First-principles data

Q: What does r2SCAN ΔSCF on r2SCAN+rVV10 geometries give for an N atom (in C2H6NSi; bonded to 2 C and Si) of reacted SiH3(NMe2) (split into C2H7NSi (on Ru) and 2 × H (on Ru)) on Ru(0001), with a quarter layer of O in hcp hollows (2×2) (coverage 0.99 per nm²) (remark: not checked against measurements; other products may be lower)?
A: The core-level N 1s binding-energy shift (relative to N bonded to 2 C and Si in gaseous SiH3(NMe2), after adding the adsorbate-free surface's work function) is -0.52 eV, the initial-state part of the N 1s shift (relative to N bonded to 2 C and Si in gaseous SiH3(NMe2), after adding the adsorbate-free surface's work function) is 1.80 eV and the final-state (screening) part of the N 1s shift (relative to N bonded to 2 C and Si in gaseous SiH3(NMe2), after adding the adsorbate-free surface's work function) is -2.32 eV.

Task: estimate the PBEsol ΔSCF on r2SCAN geometries result for an As atom occupying an Al lattice site in wurtzite AlN (charge 0, atom: N with 3 Al at 1.90 to 1.93 Å and 1 As at 1.94 Å, 1.9 Å from the defect) (remark: such values missed their lab check).
Answer: binding-energy shift of the N 1s photoemission peak from its position in the defect-free material 0.47 eV

Task: estimate the r2SCAN ΔSCF on r2SCAN+rVV10 geometries result for an N atom (in C6H18HfN3O3; bonded to 2 C and Hf, and to Hf of the surface; one of 2 alike) of the adsorbed product of the step O-Hf(NMe2)3* + O3 → O-Hf(NMe2)2(NMeCH2-OOOH)* (earlier: Hf(NMe2)4 binds at O-H and loses NMe2 as HNMe2) on HfO₂(-111) (monoclinic, hydroxylated, 2.3 terminal OH nm⁻² + 2.3 bridging OH nm⁻²) (surface concentration Γ = 0.76 nm⁻²) (remark: not checked against measurements; the product may have lower forms).
Answer: N 1s XPS peak shift in binding energy, with N bonded to 2 C and one Hf in vapor-phase Hf(NMe2)4 set to zero 0.11 eV, initial-state component of the N 1s XPS chemical shift with respect to N bonded to 2 C and Hf in gaseous tetrakis(dimethylamido)hafnium 1.19 eV and final-state (FS) term of the N 1s CLS vs. N coordinated by 2 C and Hf in a free TDMAH molecule -1.08 eV

Q: What does PBEsol ΔSCF on r2SCAN geometries give for the As–H complex (As(N)–Hᵢ) in alpha-GaN (charge +1, atom: N with 1 H at 1.03 Å and 3 Ga at 1.97 to 1.98 Å, 1.0 Å from the defect) (remark: such values missed their lab check)?
A: The binding-energy shift of the N 1s photoemission peak from its position in the defect-free material is 0.99 eV.